Calculated properties

DFT (r2SCAN) gives the Mg-Pd-Cu-Ga compound MgPdCuGa in #216 a reflectance (450 nm) of 38 %, a reflectance (550 nm) of 45 %, a reflectance (633 nm) of 91 % and a reflectance (650 nm) of 92 %.

DFT (r2SCAN) predicts that SrZn2 in Imma has a reflectance (450 nm) of 63 %, a reflectance (550 nm) of 64 %, a reflectance (633 nm) of 61 % and a reflectance (650 nm) of 59 %.

DFT (r2SCAN) gives the Ni-Cu-Al compound Ni₂Cu₃Al₃ in #189 a reflectance (450 nm) of 57 %, a reflectance (550 nm) of 58 %, a reflectance (633 nm) of 62 % and a reflectance (650 nm) of 61 %.

DFT (r2SCAN) gives the Ag-Zn-Ga compound Ag₈Zn₂Ga in #12 a reflectance (450 nm) of 69 %, a reflectance (550 nm) of 77 %, a reflectance (633 nm) of 85 % and a reflectance (650 nm) of 86 %.